Computed values

Calculations on a complex of tungsten at the hafnium position and a vacancy on the oxygen sublattice in ordered Hf0.5Zr0.5O2 [Pc] (polar orthorhombic phase, Hf and Zr in alternate (001) planes, charge +3, spin 1/2, on the O site with 2 Hf and 2 Zr at a mean 2.19 Å, about C1 symmetry, nucleus: O with 1 W at 1.98 Å and 2 Zr at 2.08 to 2.21 Å, 1.98 Å from the atom with the most spin) with DD-PBE0 on HSE06 geometries (remark: the sign means little, as η is near 1) yield a ¹⁷O quadrupolar coupling constant C_Q of 2.77 MHz.

With RPBE on rescaled PBEsol geometries, we obtain for the step running along the [1-11] direction on the (110) facet of WSi2 (C11b structure, unreconstructed single-layer step from the (4 3 -1) vicinal with 13.7 Å terraces, PBEsol lowest-energy edge termination at midway chemical potentials, least-coordinated atom Si (5 neighbours), stoichiometric) (remark: such dipoles came out smaller than the few measured ones) an electric dipole moment of one repeat length of step (positive for work function change ΔΦ < 0) of -0.195 D.

Calculations on a complex of silicon at the indium position and a vacancy on the indium sublattice in c-In2O3 (charge state -2, C1 symmetry) with r2SCAN yield an average distance between the defect Si atom and 4 neighboring O atoms of 1.666 angstrom and a total spin magnetic moment of 0 μ_B.

Calculations on [MoO(C3H2O4)(OH)(H2O)2] (solvent: water) (distorted octahedral, doublet, ligand bound by 2 carboxyl O; ligand, in any protonation state: malonate) with B3LYP-D4/C-PCM with no outer waters yield an O–H bond length of the H with the most positive partial charge of 0.974 angstrom, a zero-point energy correction of 315.4 kJ mol⁻¹ and a ligancy of Mo of 6.